Calculated properties

GeSiO4 in Cmmm / r2SCAN / theoretical density: 5.35 g/cc / ΔE vs. competing phases: 95 meV atom⁻¹ / cohesive energy E_c: 5.64 eV per atom